Ti4WCu3 (space group P4/mmm, #123) | EAM (force field) | shear modulus (Hill average): 52.23 GPa | Young's modulus (Hill average): 138.7 GPa | elastic constant C11: 171.9 GPa | elastic constant C12: 117.9 GPa | elastic constant C13: 117.9 GPa | elastic constant C33: 156.6 GPa